NbS8W3 (Pm, no. 6) by r²SCAN (remark: doubtful: it includes the strain energy of another functional's geometry) -> enthalpy of formation -1.00 eV atom⁻¹
Mg5Ta3Zr (Imm2, no. 44) by HSEsol -> cell volume per atom 20.2 Å3/atom
Li2O3Ta (C2/m, no. 12), (010) surface, 13.2 Å film by HSE06 -> computed band gap 1.65 eV
CMo3N5Nb3 (P3m1, no. 156), substitutional silicon on the carbon site, 1 in 4 by HSE06 -> substitution energy 4.17 eV
FeCoPd2 (I4/mmm), (100) surface, 5.6 Å film by r²SCAN (remark: doubtful: it includes the strain energy of another functional's geometry) -> γ_surf 1.96 J/m2
Cd3Hg3MgS7 (P1, no. 1) by r²SCAN-L -> computed max. energy gap near EF 0.707 eV, computed energy separation between the highest filled and lowest empty states 0.707 eV
LiVSi2O6 (C2/c), (001) surface, 9.9 Å film by r²SCAN+D3(BJ) -> E_vac − E_VBM 5.44 eV
CuNbPt (P-6m2, no. 187), neutral platinum-site vacancy, 36-atom cell, from the pure elements by HSE06 (remark: doubtful: it includes the strain energy of another functional's geometry) -> ΔEf 1.98 eV